DFT (r2SCAN) gives oxygen-site nitrogen complexed with silicon-site carbon in alpha-quartz silica (charge 0, C1 symmetry, atom: the defect's N, with 1 C and 1 Si as neighbours) a bond angle θ(C-N-Si) of 136 deg.
LC-ωPBE-D3(BJ)/SMD//B3LYP-D4 predicts that the wet-etch step in which aqueous HF2⁻ breaks the Si-O bond of the SiO2 cluster model Si(OH)F2-OSiH3 (2 added explicit waters, c(etchant) = 1 mol/L, along the associative path) (remark: this method missed its lab check; the change with temperature is unreliable) has a log10 of the per-bond transition state theory rate in s⁻¹ at 80 °C in 1 M etchant of 6.0.
ωB97M-V/SMD//B3LYP-D4 gives the transformation of H2O2 plus Ga(OH)2(PH2)(H2O) into H2O plus Ga(OH)2(OPH2)(H2O) under aqueous conditions (1 molar in pure water, molecules treated as undissociated, explicit solvent omitted) (remark: checked against only a few measurements) a reaction free energy at 25 °C of -337.3 kJ mol⁻¹ and an electronic energy of reaction of -351.3 kJ mol⁻¹.
r²SCAN+rVV10 gives a short-circuited thin-film capacitor of (001)-oriented P4mm PbTiO3 contacted by the SrO planes of two SrIrO3(001) electrodes (TiO2-terminated film of 17 cation planes, cubic perovskite SrIrO3 electrodes coherently strained to the film, sharp interfaces, monodomain) (remark: not checked against measurements; carriers spilled into the film in r2SCAN+rVV10, so barriers and fields reflect a pinned band edge, not the interface) an out-of-plane polarisation P⊥ (film-centre structure, zero field) of 55.1 μC/cm² and an electric flux density at the center of the film of 52.3 μC/cm².
r²SCAN+rVV10 predicts that P21/c ZrO2 with 6.25% of the cations replaced by Gd, charge-balanced by O vacancies at 1.56% site concentration (+2% biaxial strain relative to the polar phase's (111) plane, lowest-energy orientation for this phase, one Zr30Gd2O63 SQS cell) (remark: not checked against measurements) has an average clamped static dielectric constant of 21.0, a clamped static out-of-plane κ for a long axis about 55° and a 2-fold axis about 55° to the film normal, the normal lying in the obtuse angle of 21.5, an orientationally averaged ε∞ of 4.95, a smallest principal value of εr^S (static) of 18.3, a second-largest principal static permittivity at constant strain of 22.1 and a maximum principal static dielectric constant, strain-clamped of 22.6.
RPBE gives a substitutional magnesium dopant in rhodium metal (space group Fm-3m) (remark: the same calculation in PBEsol missed its lab check) a V_rel of 2.1 Å³, a dE_f/dε for biaxial strain in the (111) plane, tension positive of -46 meV/% and a formation energy change per unit tensile strain under [100] uniaxial stress of -12 meV/%.
ωB97M-V/C-PCM//B3LYP-D4 predicts that OH⁻-induced Si–N bond scission at the Si(NH2)2-NH unit of the silicon nitride model ring Si(NH2)2NH(SiH2NH)2 in water (3 added explicit waters, c(etchant) = 1 mol/L, along the associative path) (remark: this method missed its lab check; ωB97M-V's Si-N barriers are far below those from measured etch rates) has an overall free-energy barrier ΔG‡ (25 °C, largest climb from the reactants or any earlier minimum) of 90.4 kJ mol⁻¹ and a log10 of the per-bond transition state theory rate in s⁻¹ at 25 °C in 1 M etchant of -3.0.
HSE06 on r²SCAN+rVV10 geometries gives polar orthorhombic (Pca21) Hf0.5Zr0.5O2 with Sm on 6.25% of the cation sites and compensating vacancies on 1.56% of the O sites (stress-free, one quasi-random Hf15Zr15Sm2O63 cell, uniform polarization reversal with the polar and spacer layers swapping roles) (remark: not checked against measurements) a ΔEsw (switching barrier) of 46.4 meV per formula unit.
RPBE ΔSCF on r²SCAN+rVV10 geometries predicts that an N atom (in C2H6N; bonded to 2 C, and to 2 Ru of the surface) of the adsorbed product of the step Hf(NMe2)4 → Hf(NMe2)3* + NMe2* on Ru(0001) (clean surface) (at a coverage of 0.99/nm²) (remark: its lab check passed, but had no case like this; the product may have lower forms) has a binding energy of the N 1s photoemission line (zero at the Fermi level, calibrated using one measured line) of 398.49 eV.
r²SCAN+rVV10 gives the reaction C2H5* → H* + C2H4(g) (β-hydride elimination; the group's β H atom goes to a surface Ga atom that is two bonds from its site) at two bonded surface atoms (Ga-C2H5 and bare As) on otherwise clean GaAs(111)A-2×2 (A = 1.66 nm² per surface cell) a H-Ga bond length of the newly formed bond in the product of 1.56 angstrom.
DFT (r2SCAN) gives the hop of a single Fe impurity into an adjacent Al vacancy in aluminum (space group Fm-3m) (jump vector (0, 0.5, 0.5) in fractional coordinates, jump length 2.83 Å) (remark: not checked against measurements) a migration barrier of 1.15 eV.
r²SCAN+rVV10//rev-vdW-DF2 gives the reaction CHC* → C2* + H* on Si-terminated ZrSi2(021) (axes c < a < b) (remark: the same calculation in rev-vdW-DF2 missed its lab check) an intrinsic activation energy of the surface step, from the adsorbed reactant of 1.27 eV.